Crystal & Case & Method & Remark & EB(Pd 3d5/2) (EF = 0, calibrated to one experimental line) [eV] & ΔBE(Pd 3d5/2) vs. the substrate peak [eV] \\
\hline
bare Pd(111) & surface Pd atom (bonded to H and 9 Pd, and to Cl of the adsorbate; 0.1 Å above the adsorbate-free surface's top heavy atom) beside reacted HCl (split into Cl (on Pd) and H (on Pd)), coverage 0.95 per nm² & RPBE ΔSCF on r2SCAN+rVV10 geometries & other products may be lower & 335.09 & 0.00 \\